Computed values

According to r2SCAN, an O atom (bonded to 3 In; 3.53 Å from the defect) at an O vacancy (charge 0; the missing O was bonded to 2 In, 1 Ga and 1 Zn; nearest metals Zn at 1.5 Å, Ga at 1.6 Å, In at 2.7 Å, In at 2.7 Å and Zn at 3.2 Å) in amorphous oxide with a metal composition of In:Ga:Zn = 2:1:2 (remark: not checked against measurements; a learned potential made the glass; with the core hole its sign may differ) has a ΔE_B(O 1s, initial state) with respect to the pristine-film O average of -0.40 eV and a ΔE_B(O 1s, initial state) with respect to the same site in the defect-free cell of 0.10 eV.

At the r2SCAN level, an O atom (bonded to 1 In and 2 Zn; 3.90 Å from the defect) at interstitial H (charge +1; as a hydroxyl; nearest metals In at 2.5 Å, In at 2.6 Å, Ga at 2.6 Å, Zn at 2.7 Å and In at 2.7 Å) in amorphous oxide with a metal composition of In:Ga:Zn = 2:1:3 (remark: not checked against measurements; a learned potential made the glass; without the cell's charged background, about 0.2 eV higher per unit of positive charge; with the core hole its sign may differ) shows a ΔE_B(O 1s, initial state) with respect to the pristine-film O average of -0.34 eV and a ΔE_B(O 1s, initial state) with respect to the same site in the defect-free cell of 0.10 eV.